DFT results

| Formula | Method | Remark | Added thickness [Å] | (E − E_crystalline oxide) per cation [eV] |
|---|---|---|---|---|
| amorphous SiO2/largely crystalline HfO2 with an oxide layer of 50% Po and 50% Zr | r²SCAN | a learned potential made the glass | 2.879 | 0.107 |